Simulation summary

With r²SCAN+SOC, we obtain for a neutral Cu vacancy in MgPtCu4 in F-43m (24-atom cell, from the pure elements) an energy of formation of 0.77 eV.
With GGA-PBEsol, we obtain for a substitutional antimony impurity at the tin site (next to 2 Ge and 2 Sn) in Sn2GeSi in I212121 (site fraction 1/16) (remark: doubtful) a substitutional energy of 0.34 eV.
Calculations on a neutral Ga vacancy in WMn2Ga in Fm-3m (32-atom cell, from the pure elements) with GGA-PBEsol yield an energy of formation of 3.41 eV.
Calculations on a substitutional nitrogen impurity at the sulfur site in Cu3AsS4 in I-42m (site fraction 1/16) with r²SCAN yield a substitutional energy of 1.94 eV.
Calculations on the neutral tin vacancy (site 1 of 2) in ScPd12Sn3 in P4/mmm (32-atom supercell, referenced to the pure elements) with r²SCAN-L (remark: doubtful: it includes the strain energy of another functional's geometry) yield an energy of formation of 3.04 eV.
Calculations on the neutral technetium self-interstitial in CsTcCl6 in R-3m (32-atom supercell, referenced to the pure elements) with GGA-PBEsol yield an energy of formation of 2.11 eV.
Calculations on CsKPH in P3m1 with GGA-PBEsol yield an average volume per atom of 30.3 Å³ per atom.
Calculations on the (11-20) BaSrCu2Si2 surface in P-3m1 (4.1 Å thick film) with GGA-PBEsol yield a work function of 3.03 eV.
Calculations on MgNi2AuN in P4/mmm with HSE yield a formation enthalpy of -0.22 eV atom⁻¹.
With r²SCAN+rVV10, we obtain for Ni6Cu5Al in Immm an electronic density of states near the Fermi level (within about 0.4 eV) of 1.012 states/eV per atom.
Calculations on Si substituting for Al (site 1 of 3) in InAl3B2P6 in P3m1 (1 in 9) with WC (remark: doubtful) yield a net spin magnetization integrated over the cell of 0.240 Bohr magnetons and a highest spin moment of any atom of 0.016 Bohr magnetons.
With optB88-vdW, we obtain for TaMo3S6Se2 in P-6m2 an electronic density of states near the Fermi level (within about 0.4 eV) of 0.204 states/eV per atom.
Calculations on a neutral In vacancy (site 1 of 3) in Mg2In5Bi in Pbam (32-atom cell, from the pure elements) with GGA-PBEsol yield an energy of formation of 0.39 eV.
Calculations on the neutral tantalum vacancy in TaNbW2 in Fm-3m (32-atom supercell, referenced to the pure elements) with HSE (remark: doubtful: it includes the strain energy of another functional's geometry) yield an energy of formation of 5.49 eV.
With HSE, we obtain for a substitutional yttrium impurity at the lanthanum site (site 2 of 2) in La3Co2Ni4 in C2/m (site fraction 1/9) an electronic density of states near the Fermi level (within about 0.4 eV) of 0.466 states/eV per atom.
Calculations on a (101)-oriented film of LaY2Sc2 (~12 Å thick, indexed on the ordered crystal's axes) with HSE yield a work function of 3.00 eV.
With HSE, we obtain for ScBiS3 in P21/m a formation enthalpy of -1.25 eV atom⁻¹.
Calculations on MnPSe4 in C2/m with HSE (remark: doubtful: it includes the strain energy of another functional's geometry) yield a formation enthalpy of -0.20 eV atom⁻¹.
With GGA-PBEsol, we obtain for the neutral oxygen vacancy (next to 1 Al and 2 Nb) in aluminum niobate (AlNbO4) in P21212 (24-atom supercell, referenced to the pure elements) an energy of formation of 6.30 eV.
With MS-B86bl, we obtain for the (0 0 1) MgTiZn surface in P4/nmm (10.3 Å thick film) an electronic density of states near the Fermi level (within about 0.2 eV) of 0.475 states/eV per atom.
With TM, we obtain for the (1 0 0) AgAl3 surface in P4/nmm (5.7 Å thick film) (remark: doubtful: it includes the strain energy of another functional's geometry) a surface energy σ of 1.14 J/m2.
Calculations on a substitutional zinc impurity at the germanium site in YbFe2Ge2 in I4/mmm (site fraction 1/10) with SOGGA yield a substitutional energy of 1.31 eV.
Calculations on the (0001) surface of Ti6Al2O in P-3m1 (9.3 Å film) with GAM yield a work function of 4.40 eV.
With HSE, we obtain for a (001) film of Fe2Pt (about 11 Å thick, with Co for the outermost Fe) (remark: doubtful) a work function of 4.60 eV.
Calculations on Y4InGa3Al8 in I4/mmm with GGA-PBEsol yield an average volume per atom of 19.1 Å³ per atom.
With r²SCAN+rVV10, we obtain for neutral nickel on the chromium site in Na2NiCrF7 in Imma (44-atom supercell) (remark: not the ground state; doubtful: the moment doesn't fit the electron count, so bands are partly filled on this k-mesh) a net spin magnetization integrated over the cell of 19.69 Bohr magnetons and a highest spin moment of any atom of 2.547 Bohr magnetons.
Calculations on a sheet of Hf2Ti2SnS10 in C2/m (2 layers) with HSE12s yield an electron affinity (EA) of 5.51 eV.
With r²SCAN+SOC, we obtain for Gd substituting for Th in ThRh4B4 in P42/nmc (1 in 4) an electronic density of states near the Fermi level (within about 0.4 eV) of 0.396 states/eV per atom, a net spin magnetization integrated over the cell of 7.043 Bohr magnetons, a highest spin moment of any atom of 6.788 Bohr magnetons and a largest orbital moment magnitude on any atom of 0.003 Bohr magnetons.
With AM05, we obtain for a neutral Hf-on-Cu antisite in KCuHfS3 in Cmcm (36-atom cell, from the pure elements) (remark: doubtful: it includes the strain energy of another functional's geometry) an energy of formation of 0.19 eV.
With r²SCAN+rVV10, we obtain for Pt2FeNi2Si2 in C2/m (remark: doubtful: it includes the strain energy of another functional's geometry) a formation energy referenced to the C2/m phases of Pt2Ni3Si2 and Pt2Fe3Si2 of 23.82 meV per atom.
With r²SCAN, we obtain for the (1 1 0) Pt2Ni3Al5 surface in P4/mmm (4.2 Å thick film) a surface energy σ of 1.54 J/m2.
Calculations on a substitutional aluminum impurity at the nickel site in K2PdNiH6 in P-3m1 (site fraction 1/6) with HISS (remark: doubtful) yield a net spin magnetization integrated over the cell of 1 Bohr magnetons and a highest spin moment of any atom of 0.378 Bohr magnetons.